Calculated properties

Within HSE06 on r2SCAN geometries, a Zn atom (bonded to 4 O; 3.99 Å from the defect) at interstitial H (charge -1; as a hydroxyl; nearest metals Zn at 2.6 Å, Zn at 2.6 Å, Ga at 2.6 Å, Ga at 2.6 Å and In at 2.9 Å) in amorphous In-Ga-Zn oxide (In:Ga:Zn = 1:1:2) (remark: such values missed their lab check; a learned potential made the glass; metals trap two of the electrons, and in HSE06 such forms are almost never as stable as charge +1; includes a lasting rearrangement of the glass) is found to have a quadrupole coupling C_Q of ⁶⁷Zn of 27.7 MHz. Within r2SCAN+rVV10, SiMe3(OMe) adsorbed on hydroxylated anatase TiO2(001), with 4.7 terminal OH per nm² (coverage 0.78 per nm², intact) (remark: not checked against measurements; the real surface's reconstruction is left out) is found to have an adsorption energy (negative if bound) of -0.86 eV. Within LAK on r2SCAN geometries, an O atom (of a hydroxyl; neighbours Ga at 1.88 Å (which has 4 O), Zn at 2.09 Å (4 O), Zn at 2.12 Å (5 O); H at 0.976 Å; 0.98 Å from the defect) at interstitial H (charge +1; as a hydroxyl; nearest metals Ga at 2.3 Å, Zn at 2.6 Å, Zn at 2.7 Å, Ga at 2.9 Å and In at 3.1 Å) in InGaZnO4 in a low-density amorphous state at 5.53 g/cm³ (remark: such values missed their lab check; a learned potential made the glass) is found to have a quadrupole coupling C_Q of ¹⁷O of -6.24 MHz and a field-gradient asymmetry η of 0.65. Within DFT-PBEsol, As on O's site in monoclinic HfO2 (space group P21/c) (threefold O site, charge -1, As relaxed off the site) is found to have a distance from As to Hf (the nearest Hf among the neighbors of As and of its starting site) of 2.44 Å, a stretching force constant between As and Hf (the nearest Hf among the neighbors of As and of its starting site) of 11.4 eV/Å², a distance from As to Hf (the 2nd nearest Hf among the neighbors of As and of its starting site) of 2.46 Å, a stretching force constant between As and Hf (the 2nd nearest Hf among the neighbors of As and of its starting site) of 11.4 eV/Å², a distance from As to Hf (the 3rd nearest Hf among the neighbors of As and of its starting site) of 2.65 Å and a stretching force constant between As and Hf (the 3rd nearest Hf among the neighbors of As and of its starting site) of 4.7 eV/Å².